Calculations on HF adsorbed on Al/Cu-terminated θ-CuAl2(101) with rev-vdW-DF2 yield an intra-adsorbate F–H bond length of 0.96 Å.